Computed values

monoclinic FeZnCa$_2$Si$_4$O$_{12}$ (C2); r2SCAN+U and HSE06; frequency ω of the strongest infrared-active mode: 863 cm-1; IR intensity of the most intense mode: 2146 km/mol; sum of IR intensities: 14202 km/mol; maximum polar LO phonon wavenumber: 1130 cm-1
monoclinic Sc$_2$GeO$_5$ (C2/c); r2SCAN; frequency ω of the strongest infrared-active mode: 414 cm-1; IR intensity of the most intense mode: 490 km/mol; sum of IR intensities: 7393 km/mol; maximum polar LO phonon wavenumber: 871 cm-1